At the r2SCAN+rVV10 level, the reaction Ru(acac)2(CO)2 → Ru(acac)(CO)2* + acac* (with further changes of bonds; Ru(acac)2(CO)2 = bis(acetylacetonato)dicarbonylruthenium) on bare C54-TiSi₂(001) slab (A = 1.57 nm² per cell) (remark: crowded by its periodic images; other bonds change too; the slab has a lower form) shows a shorter of the two scissile ruthenium–oxygen bond distances at the transition state of 2.23 Å, a ruthenium–oxygen distance in the transition state for the longer of the two such bonds broken in the reaction of 3.33 Å, a lower limit of the transition-state imaginary frequency of 34 1/cm and a ZPE(TS) − ZPE(separated reactants) of -0.09 eV. According to r2SCAN+rVV10, the reaction RuO4 → RuO3* + O* on bare (0001) face of ruthenium (A = 1.01 nm² per cell) (remark: other bonds change too) has a dTS(Ru–O) of the bond cleaved in the reaction of 2.31 Å, a lower limit of the transition-state imaginary frequency of 70 1/cm and a ZPE(TS) − ZPE(separated reactants) of -0.04 eV. According to r2SCAN+rVV10, the reaction Ru(EtCp)2 → Ru(EtCp)* + EtCp* (Ru(EtCp)2 = bis(ethylcyclopentadienyl)ruthenium) on amorphous InGaZnO₄ with 6.9×10¹⁴ OH/cm² (A = 1.16 nm² per cell) (remark: crowded by its periodic images; one patch of a glass that a learned potential made; the saddle covers only part of the step; the slab has a lower form) has a dTS(Ru–O) of the bond formed in the reaction of 2.18 Å, a dTS(C–Zn) of the bond formed in the reaction of 2.63 Å, a Ru-C interatomic distance at the TS geometry (min. of 5 bonds broken in the reaction) of 2.33 Å, a longest of the 5 scissile Ru–C bond lengths in the TS geometry of 3.70 Å and a lower limit of the transition-state imaginary frequency of 62 1/cm. According to r2SCAN+rVV10, the reaction RuO4 → RuO4* (with its Ru=O added across a bond of the surface's Si, which opens) on noncrystalline SiO₂ with a surface Si-CH₃ concentration of 4.1 per nm² (A = 1.45 nm² per cell) (remark: one patch of a glass that a learned potential made; the slab may have a lower form) has a dTS(Ru–O) of the bond formed in the reaction of 2.15 Å, a dTS(O–Si) of the bond formed in the reaction of 1.76 Å, a dTS(O–Si) of the bond cleaved in the reaction of 2.25 Å and a lower limit of the transition-state imaginary frequency of 157 1/cm.